DFT results

When the gas-phase reaction cyclo[CH2CH2CH2CH2CH2] → cyclo[CH2CH2CH2CH2CH] + H is calculated with PBE0-D3(BJ), the reaction enthalpy at 298 K is 382.6 kJ/mol and the reaction entropy at 298 K and 1 bar is 134 J/(mol K).

We ran PW6B95-D3(BJ)//ωB97X-D3(BJ) on the oxidative addition reaction Co(CO)₂(NO) + NH₃ → CoH(NH₂)(CO)₂(NO) in the gas phase (remark: the same calculation in ωB97M-V missed its lab check on transition metals' reaction enthalpies; spin-contaminated; a species has a lower, rearranged form; the path may end in a higher isomer of the product) and found that its reaction enthalpy at 298 K is 102.6 kJ/mol.

When the gas-phase reaction Al(CH3CH(CH3)O)I2 → Al(CH3)I2 + CH3CHO is calculated with r2SCAN-D4//PBE0-D3(BJ) (remark: not checked against measurements), the reaction enthalpy at 298 K is 161.5 kJ/mol.

We ran r2SCAN-D4//PBE0-D3(BJ) on the gas-phase reaction Sc(Me-amd)3 → Sc(Me-amd)2 + Me-amd (Me-amd: N,N'-dimethylacetamidinate) (remark: not checked against measurements) and found that its reaction enthalpy at 298 K is 430.5 kJ/mol.